Calculated properties

NiMo (Pm-3m), on the lattice of WMo / optB88-vdW / magnetization M 0.0 μB per atom
MoCoCu2 (#99), with the lattice vectors of TiCoCu2 / PBE / magnetization M 0.0 μB per atom
CoNiAl2 (P4/mmm) / revTPSS / magnetization M 0.2 μB per atom
TiBr2 (#225) / r2SCAN / magnetization M 0.7 μB per atom
CoGe (Pm-3m) / LDA / magnetization M 0.3 μB per atom
NiBi (P63/mmc), on the lattice of NiSb / SCAN / magnetization M 0.0 μB per atom
FeAg (P4/mmm) / r2SCAN / magnetization M 1.5 μB per atom
HfNiGe (#216), with the lattice vectors of TiNiGe / vdW-DF2 / magnetization M 0.0 μB per atom